formula, case, method, remark, result
amorphous SiO2 layer between (001)-oriented TiN electrodes with an additional 1.7 oxygen atoms per square nanometre, O atom (bonded to 1 Si at 1.61 Å and 1 Ti at 1.96 Å with an angle of 130°; 2.4 Å from the defect's centre; 2.0 Å into the amorphous SiO2 from the electrode's outer plane) at an O vacancy (2.0 Å into the amorphous SiO2 from the electrode's outer plane) in a stack, r²SCAN ΔSCF, atoms' shifts narrowly missed their lab check; one small model of the interface; the oxide's binding energies are probably too high, "core-level O 1s binding energy (from the Fermi level, calibrated to one measured line) 530.55 eV"
adsorbate-free Y2O3(111) in the bixbyite structure, "surface O atom (bonded to H and 3 Y; 0.2 Å above the adsorbate-free surface's top heavy atom) beside reacted hexafluoroacetylacetone (enol) (split into C5HF6O2 (on Y) and H (on O)), coverage 0.52 per nm²", HSE06 ΔSCF on r²SCAN+rVV10 geometries, "its lab check passed, but had no case like this; other products may be lower", "core-level O 1s binding energy (from the vacuum level of the adsorbate-free surface, calibrated to one measured line) 536.51 eV; core-level O 1s binding-energy shift (relative to the substrate's own line) 2.76 eV"